First-principles data

compound & symmetry & system & functional & remark & result & experiment \\
\hline
LiTa$_{3}$O$_{8}$ & P2$_{1}$/c & neutral Ta monovacancy (V$_{\mathrm{Ta}}$), Wyckoff position 4e at (0.25, 0.74, 0.42), Ta-rich limit & r2SCAN & - & formation energy without structural relaxation 19.80 eV; net moment change 1 μ_B & - \\
RbTlPbS$_{2}$ & C2/m & - & r²SCAN+rVV10 & - & distance to the convex hull 90 meV per atom; cohesive energy E$_{c}$ 3.22 eV per atom; density 5.73 g/cm^3; formation energy with SOC -0.680 eV per atom & - \\
SrCuSbOSe$_{2}$ & P2$_{1}$/m & Te substitutional on Sb (Te$_{\mathrm{Sb}}$) & r²SCAN with HSE06 band edges & - & (3−/−) defect level above the top of the valence band 1.55 eV; (3−/−) defect level below the bottom of the conduction band 0.32 eV & - \\
CaRu$_{2}$Al$_{10}$ & Cmcm & (111) surface plane, 0.5 Ca (out of CaAl) termination above 2 Al, Al, Al, 2 Al, Al, Al, 2 Ru, Al, Al, 2 Al, Al, Al, 2 Al, CaAl and Al & r2SCAN & - & work function φ 3.8 eV & - \\
TiWO$_{4}$ & Cmmm & (111) surface plane, 2 O termination above TiW & r²SCAN+U & - & half the trace of the surface stress tensor (tensile positive) 0.8 N/m & - \\
Ba$_{3}$S$_{4}$I$_{2}$ & C2/c & O substitutional on I (O$_{\mathrm{I}}$) & r²SCAN+rVV10 with HSE06 band edges & further charges may be stable & (−/0) defect level above the top of the valence band 0.83 eV; (−/0) defect level below the bottom of the conduction band 2.42 eV & - \\
YHfRu$_{2}$ & P4/mmm & (100) surface plane, 2 Ru termination above YHf & r2SCAN & - & work function φ 4.2 eV & - \\
Cu3Au-type VPt$_{3}$ & - & - & r2SCAN & - & magnetization 0.27 T; Fermi-level spin polarization 62 % & saturation moment per atom 0.0253 μB (Cu3Au type, atomically ordered) \\